Rh(CO) on the (211) surface of rhodium was studied in r2SCAN+rVV10//rev-vdW-DF2 (remark: the same calculation in rev-vdW-DF2 missed its lab check; the slab's lower magnetic state isn't used), where its formation energy relative to Rh(s), CH₄(g), H₂O(g) and H₂(g) equals 1.13 eV.
Within r2SCAN on r2SCAN+rVV10 geometries, a surface Zr atom (bonded to 6 O, and to N of the adsorbate; 1.2 Å below the adsorbate-free surface's top heavy atom) beside intact adsorbed SiMe3(NHSiMe3) on hydroxylated m-ZrO₂(-111) at a bridging OH coverage of 4.5 nm⁻² (adsorbate coverage of 0.75 per nm²) (remark: a bond of the surface opens) is found to have a Q_Bader of Zr (ground state) of 2.66 e and a final-state partial charge on Zr from Bader analysis, including the charge of the core hole of 2.69 e.
SiH₃I* → SiH₃* + I* on Si-terminated TiSi(210) (b < c < a) was studied in rev-vdW-DF2 (remark: not checked against measurements), where its reaction energy with each species adsorbed separately equals -0.11 eV.
Within HSE06, Cl on O's site in cubic Y2O3 in Ia-3 (in its lowest form at each charge) (remark: not checked against measurements) is found to have a ΔE_form at ε_vol = -1.5% (hydrostatic), q = +1, EF at VBM of 166 meV, a ΔE_form at ε_vol = +1.5% (hydrostatic), q = +1, EF at VBM of -164 meV, a formation energy relative to the unstrained crystal at -2% biaxial strain in the (001) plane, most stable orientation, defect charge +1, Fermi energy at the valence band edge of 176 meV, a formation energy relative to the unstrained crystal at +2% biaxial strain in the (001) plane, most stable orientation, defect charge +1, Fermi energy at the valence band edge of -227 meV, a change in defect formation energy at -1% strain under uniaxial stress along [110] for charge state +1, most favorable orientation, Fermi level at the VBM of -5 meV and a change in defect formation energy at +1% strain under uniaxial stress along [110] for charge state +1, most favorable orientation, Fermi level at the VBM of -102 meV.
Within RPBE//r2SCAN+rVV10, the reaction N2H4 → NHNH2* + H* (dissociative adsorption) on Mo(110), with half a layer of O in threefold hollows (2×1) (1.12 nm² cell) (remark: r2SCAN+rVV10 missed its lab check on barriers) is found to have an energy barrier measured from the adsorbed state of 0.64 eV, a TS energy vs. separated reactants of 0.07 eV and an energy barrier of the reverse step of 0.63 eV.
Sn_Ga defect in a free-standing GaSe monolayer was studied in r2SCAN+rVV10, where its thermodynamically stable charge state with the Fermi level at mid-gap equals 1 e.
Within r2SCAN+rVV10, wurtzite GaN:Sc with 41.7% cation substitution and Sc columns running along the c axis (no applied stress or strain, modeled with a Ga₂₈Sc₂₀N₄₈ cell) is found to have a ρ of 4.899 g/cm^3, an effective polar optical phonon frequency in the plane normal to c of 538 cm⁻¹ and an ω_eff,∥ of the polar phonons (∥ c) of 458 cm⁻¹.
Within HSE06 on r2SCAN+rVV10 geometries, GaN, layered hexagonal, buckling suppressed by constraint, Zr dopant on 12.5% and compensating V_cation on 4.17% of cation sites (zero stress, one Ga₄₀Zr₆N₄₈ special quasirandom structure (SQS)) (remark: not checked against measurements) is found to have a valence band offset relative to the wurtzite phase (anion-aligned) of 0.06 eV and a conduction-band offset relative to the wurtzite phase, aligned at the anions of -0.04 eV.
A Ga atom (bonded to 4 O; 3.72 Å from the defect) at interstitial H (charge +1; as a hydroxyl; nearest metals Ga at 2.4 Å, In at 2.7 Å, Ga at 3.3 Å, Zn at 3.5 Å and Ga at 3.7 Å) in amorphous InGaZnO₄ with a low mass density of 4.75 g cm⁻³ was studied in HSE06 on r2SCAN geometries (remark: such values missed their lab check; a learned potential made the glass), where its nuclear quadrupole coupling constant C_Q of ⁷¹Ga equals -23.5 MHz.
gaseous MoHF5 (name: pentafluorohydridomolybdenum) was studied in ωB97X-D3(BJ), where its zero-point energy correction equals 0.577 eV, its harmonic frequency of the softest vibrational mode equals 84 cm⁻¹ and its highest harmonic frequency equals 2120 cm⁻¹.
O vacancy with added H near the amorphous Al₂O₃/amorphous InGaZnO₄ interface (1.6 Å from interface 2 on the amorphous InGaZnO₄ side) was studied in HSE06 (remark: one site in one model; includes a wider rearrangement of the stack; not checked against measurements), where its hydrogen binding energy (positive when bound, relative to the free atom) for a charge-conserving reaction at q = +1 equals 3.18 eV.
Within ωB97M-V//PBE0-D3(BJ), gaseous NiCl2 is found to have a ground-state spin multiplicity of 3.
a single Rh adatom on a free monolayer of MoS2, with one top S in 16 missing (without surface reaction) was studied in HSE06+D3(BJ)//r2SCAN+rVV10 (remark: the same calculation in r2SCAN+rVV10 missed its lab check), where its adsorption energy relative to the isolated gas-phase atom (positive = exothermic) equals 4.64 eV.
MoO₂Cl₂(ads) on bare monoclinic-phase HfO₂(001) (coverage 0.95 per nm², reacted: split into MoO2Cl (on Hf and O) and Cl (on Hf), 1 Mo-Cl bond opened) was studied in rev-vdW-DF2//r2SCAN+rVV10 (remark: not checked against measurements; the surface is metastable, as it has a lower form; other products may be lower), where its reactive adsorption energy relative to the gas-phase molecule (negative = exothermic) equals -3.62 eV.
gaseous ZnEt(OiPr) (name: ethyl(isopropoxo)zinc) was studied in ωB97M-V without VV10//ωB97X-D3(BJ), where its magnitude of the dipole moment equals 1.34 D.
An O atom (neighbours Ga at 1.95 Å (which has 4 O), In at 2.08 Å (6 O), In at 2.12 Å (5 O), Zn at 2.43 Å (4 O); 2.47 Å from the defect) at interstitial H (charge -1; as H on metal; nearest metals Zn at 1.7 Å, Ga at 1.7 Å, Zn at 2.9 Å, Zn at 3.0 Å and In at 3.3 Å) in amorphous In-Ga-Zn oxide (In:Ga:Zn = 1:1:2) was studied in r2SCAN (remark: not checked against measurements; a learned potential made the glass; usually not the lowest form at this charge; includes a lasting rearrangement of the glass; without the cell's charged background, about 0.2 eV higher per unit of positive charge; with the core hole its sign may differ), where its O 1s binding energy shift without final-state effects, relative to the O average in the defect-free film equals -0.31 eV and its initial-state oxygen 1s core-electron binding energy minus that of the same atom without the defect equals -0.85 eV.